Simulation summary

When hafnium silicate in F-43m, no. 216 is calculated with HSE06, the calculated electronic band gap is 6.36 eV. In experiments on HfSiO4 (amorphous), the band gap is 6.0 eV.

We ran PBE+D3(BJ) on CdSCl in P21/m, no. 11 and found that its calculated electronic band gap is 0.00 eV.